Calculated properties

According to r2SCAN meta-GGA, a neutral H interstitial in In4O3Te3 (P1) (30-atom cell) has a largest displacement of a host atom of 0.513 Å. According to DFT (PBEsol), Ti on the Cr site in A15 trichromium silicide (1 out of 24) has an energy of substitution of -0.2 eV.